Computed values

* ordered Mg0.5Zn1.5SiS4 (R-3m): AM05 (remark: doubtful: it includes the strain energy of another functional's geometry) Mg2SiS4–Zn2SiS4 mixing energy (Fd-3m endmembers as reference) 3.245 meV/atom